{"formula": "CsRbHfBr6", "sg": "No. 82", "xc": "PET-MAD-S 1.6 (machine-learned potential)", "E_form [eV/atom]": -2.0}
{"formula": "Cu3Si", "sg": "No. 65", "xc": "r2SCAN", "cell length a [Å]": 5.091, "density [g/cm³]": 7.764, "average nearest-neighbor distance ⟨dNN⟩ [Å]": 2.517}